CHfNTi (space group R3m)
functional: DFT-r2SCAN
electronic DOS in a window of about ±0.2 eV centered on the Fermi energy: 0.294 states/eV per atom
avg. Fermi velocity v_F: 6.785 10⁵ m/s

NiPtSi (space group F-43m)
functional: DFT (LDA)
remark: doubtful: the cell is unstable against strain in DFT
c11: 217.7 GPa
c12: 201.0 GPa
c44: -25.65 GPa

O9Pb3Sn2Zr (space group Pmm2), +1% isotropic strain within the (001) plane
functional: DFT-r2SCAN
E_strained − E_unstrained: 2.287 meV per atom
mean in-plane stress (negative in compression): 2.592 GPa

In5AlAs6 (space group Cm)
functional: DFT-r2SCAN
E_f: -0.42 eV per atom